## cyclo[CH(SiH)CHCHCHCH]* → cyclo[CH(Si)CHCHCHCH]* + H* on Ru/Si-terminated CsCl-type RuSi(110)
harmonic transition-state theory on optB88-vdW//rev-vdW-DF2 results
remark: the same calculation in rev-vdW-DF2 missed its lab check on barriers
log10(k_f/s⁻¹) at 200 °C: 6.1
log10(k_f/s⁻¹) at 300 °C: 7.4
log10(k_f/s⁻¹) at 400 °C: 8.3
log10 k_b (s⁻¹ per site, unit coverages) at 300 °C: 10.3

## reaction Ir(EtCp)(cod)* → Ir(cyclo[C(CHCH3)CHCHCHCH])(cod)* + H* on Ir(111) precovered with 5.6 NH per nm², 1.61 nm² cell, cod: 1,5-cyclooctadiene
harmonic transition-state theory on rev-vdW-DF2 results
remark: this method missed its lab check on clean surfaces' barriers; the layer has a lower arrangement that the search missed; the layer rearranges into a lower form than its reference; the search may have missed a lower arrangement of the layer; may be too fast, as any rise to the separated fragments isn't counted
log10(k_f/s⁻¹) at 200 °C: -1.3
log10(k_f/s⁻¹) at 300 °C: 1.2
log10(k_f/s⁻¹) at 400 °C: 3.0
log₁₀ of the reaction probability per gas-surface collision at 300 °C, without blocking by the layer: -7.8

## reaction Rh(C2H4)(Cp)* → Rh(C2H4)* + (Cp)* on Rh(211)
harmonic transition-state theory on rev-vdW-DF2 results
remark: this method missed its lab check on barriers; no saddle, as the path falls straight to the products
log10(k_f/s⁻¹) at 200 °C: 12.6
log10(k_f/s⁻¹) at 300 °C: 12.7
log10(k_f/s⁻¹) at 400 °C: 12.7
log10 k_b (s⁻¹ per site, unit coverages) at 300 °C: 6.3

## elementary step SiICH3* + * → SiCH3* + I* on tetragonal WSi2(112) with Si termination
harmonic transition-state theory on optB88-vdW//rev-vdW-DF2 results
remark: the same calculation in rev-vdW-DF2 missed its lab check on barriers; the saddle is mainly another motion than the bond's breaking
log10(k_f/s⁻¹) at 200 °C: 10.9
log10(k_f/s⁻¹) at 300 °C: 11.1
log10(k_f/s⁻¹) at 400 °C: 11.3
log10 k_b (s⁻¹ per site, unit coverages) at 300 °C: 8.5

## elementary step cyclo[C(C(C)(CH3))CCC(CH)CHCH]* + O* -> cyclo[C(C(C)(CH3))CCC(C)CHCH]* + OH* on the Ru(0001) surface
harmonic transition-state theory on optB88-vdW//rev-vdW-DF2 results
remark: the same calculation in rev-vdW-DF2 missed its lab check on barriers
log10 k_fwd (s⁻¹ per site, unit coverages) at 200 °C: -4.0
log10 k_fwd (s⁻¹ per site, unit coverages) at 300 °C: -0.9
log10 k_fwd (s⁻¹ per site, unit coverages) at 400 °C: 1.3
log10 k_b (s⁻¹ per site, unit coverages) at 300 °C: 4.3

## reaction MoH(EtCp)2* → MoH(EtCp)* + (EtCp)* on Mo(110)
harmonic transition-state theory on RPBE//rev-vdW-DF2 results
log10(k_f/s⁻¹) at 200 °C: 12.3
log10(k_f/s⁻¹) at 300 °C: 12.5
log10(k_f/s⁻¹) at 400 °C: 12.6
log10 k_b (s⁻¹ per site, unit coverages) at 300 °C: 11.3

## elementary step CHCCHC* + * → CHCCC* + H* on θ-CuAl2(001) with Al termination
harmonic transition-state theory on optB88-vdW//rev-vdW-DF2 results
remark: the same calculation in rev-vdW-DF2 missed its lab check on barriers; the surface itself rearranges
log10(k_f/s⁻¹) at 200 °C: 2.3
log10(k_f/s⁻¹) at 300 °C: 4.2
log10(k_f/s⁻¹) at 400 °C: 5.6

## reaction SiCl* + H* → HCl* + Si* on Si-terminated tetragonal MoSi2(112) precovered with 7.3 Si per nm², slab area 1.24 × 10⁻¹⁴ cm² per cell
harmonic transition-state theory on rev-vdW-DF2 results
remark: this method missed its lab check on clean surfaces' barriers; the surface itself rearranges; the layer rearranges into a lower form than its reference; the barrier may be too high, as the path starts above the reactants' lowest state; the search may have missed a lower arrangement of the layer
log10 k_fwd (s⁻¹ per site, unit coverages) at 200 °C: -5.3
log10 k_fwd (s⁻¹ per site, unit coverages) at 300 °C: -2.0
log10 k_fwd (s⁻¹ per site, unit coverages) at 400 °C: 0.3
log10 k_b (s⁻¹ per site, unit coverages) at 300 °C: 8.6

## hydrogen transfer from C2H4* to the Sc/Si-terminated ScSi(010) surface (c < a < b axis convention) to give CH2CH* and H*
harmonic transition-state theory on rev-vdW-DF2 results
remark: this method missed its lab check on barriers
log10(k_f/s⁻¹) at 200 °C: 4.8
log10(k_f/s⁻¹) at 300 °C: 6.3
log10(k_f/s⁻¹) at 400 °C: 7.3
log10 k_b (s⁻¹ per site, unit coverages) at 300 °C: 6.2
log₁₀ of the surface reaction probability per collision from the gas phase at 300 °C: -1.8

## CH2NC* ⟶ CHNC* + H* at the Si-terminated (011) facet of IrSi (lattice constants b < a < c)
harmonic transition-state theory on rev-vdW-DF2 results
remark: this method missed its lab check on barriers
log10(k_f/s⁻¹) at 200 °C: 3.6
log10(k_f/s⁻¹) at 300 °C: 5.2
log10(k_f/s⁻¹) at 400 °C: 6.3
log10 k_b (s⁻¹ per site, unit coverages) at 300 °C: 9.1

## Al(CH3)2Cl2* ⟶ Al(CH3)2Cl* + Cl* at the Al-terminated (110) facet of γ-phase TiAl
harmonic transition-state theory on rev-vdW-DF2 results
remark: this method missed its lab check on barriers; no saddle was found on the path
log10(k_f/s⁻¹) at 200 °C: 6.3
log10(k_f/s⁻¹) at 300 °C: 7.3
log10(k_f/s⁻¹) at 400 °C: 8.0
log10 k_b (s⁻¹ per site, unit coverages) at 300 °C: 7.6

## reaction Al(C2H5)3* + TaF5* → Al(C2H5)3F* + TaF4* on the Al-terminated Al3Ta(110) surface
harmonic transition-state theory on optB88-vdW//rev-vdW-DF2 results
remark: the same calculation in rev-vdW-DF2 missed its lab check on barriers; only an estimate, as no saddle converged; further bonds break past the saddle
log10 k_fwd (s⁻¹ per site, unit coverages) at 200 °C: 11.7
log10 k_fwd (s⁻¹ per site, unit coverages) at 300 °C: 12.0
log10 k_fwd (s⁻¹ per site, unit coverages) at 400 °C: 12.1
log10 k_b (s⁻¹ per site, unit coverages) at 300 °C: 6.7